Crystal	System	Functional	Remark	Isotropic ¹⁷⁷Hf hyperfine coupling a [MHz]	Axial ¹⁷⁷Hf hyperfine coupling b (A∥ = a + 2b) [MHz]
monoclinic hafnium dioxide	interstitial fluorine adjacent to nitrogen on the oxygen site, charge -1, spin 1/2, on the O site with 3 Hf at a mean 2.08 Å, about C1 symmetry, nucleus: Hf with 7 O at 2.04 to 2.25 Å, 4.37 Å from the atom with the most spin	DFT-HSE06	this charge is never the stable one; the isotropic part lacks core polarization	7.63	1.06